Task: estimate the r2SCAN+rVV10 result for W(110) on TiN(110) (rock salt structure).
Answer: interfacial cleavage energy 3.93 J/m2, Wad (capped at 2γ_metal) 3.93 J/m2, equilibrium contact angle 89.7 ° and interfacial distance 1.79 angstrom

Task: estimate the r2SCAN+rVV10 result for Cmcm CsCuO(110) on F-43m BeSe(110).
Answer: work of separation (WoS) 0.213 J/m2, shortest nearest-neighbor distance across the interface 3.65 angstrom and interface dipole potential -1.32 eV

Task: estimate the r2SCAN+rVV10 result for the L12 NbIr3(100)/cubic CuI(100) interface (remark: this method failed a lab check: work of separation).
Answer: work of separation (WoS) 1.99 J/m2

Q: What does r2SCAN+rVV10 with HSE06 band edges give for a CrB-type TaB(010)/cubic BP(100) stack (remark: this method failed a lab check: a barrier's change between two metals on one substrate)?
A: The Schottky barrier Φn is 0.601 eV and the Schottky barrier Φp is 1.35 eV.